Simulation summary

We ran DFT (r2SCAN) on trigonal MnBaTeO6 in P312 and found that its volume is 15 Å³ per atom.
When tetragonal GaZn2AgS4 in I-4 is calculated with DFT (r2SCAN), the volume is 20 Å³ per atom.